Compound & Space group & System & Method & Remark & Result \\
\hline
TlAgZn7Be7S16 & Cm, No. 8 & - & r2SCANh & - & calculated band-gap energy 2.03 eV \\
FeTaO4 (iron orthotantalate) & Pmma, No. 51 & - & r2SCAN+U & - & E_form -2.51 eV per atom \\
Sr2GeAs2TeO12 & C2/m, No. 12 & - & HSE & - & cell volume per atom 13.0 A^3/atom \\
ZrSi3S8 & P21/c & - & r2SCAN+rVV10 & - & E_form -1.00 eV per atom \\
LaNd6BiO12 & R-3, No. 148 & - & r2SCAN+rVV10 & 4f moments left out & magnetization M 0.00 μB per atom \\
ScCoSi & Pnma, No. 62 & - & r²SCAN & - & cell volume per atom 14.5 A^3/atom \\
TiInB & P-6m2 & (0001) surface, slab: large & RPBE & - & RPBE ΔE_ads(*O) 0.69 eV; E_ads of CH3 (RPBE) 1.22 eV; O adsorption energy minus CH3 adsorption energy (RPBE) -0.53 eV \\
Cs2NiSiTe4 & C2/c, No. 15 & - & r2SCAN+rVV10 & - & magnetization M 0.00 μB per atom \\
LiAgZnSnTe4 & I-4 & - & G0W0@r2SCAN (with r2SCAN's spin-orbit coupling added) & - & calculated spin-orbit-corrected G0W0 minimum direct gap 1.44 eV; calculated direct QP gap minus fundamental QP gap (G_0W_0, SOC included) 0.00 eV \\
Ca3GaN3 & P63/m, No. 176 & - & r²SCAN & - & cell volume per atom 16.0 A^3/atom \\
NaY2OF5 & I-4m2 & (001) surface & r²SCAN & - & surface formation energy 0.60 J/m^2 \\
Nb3Pd7Te2 & Immm, No. 71 & - & r²SCAN & - & cell volume per atom 19.4 A^3/atom \\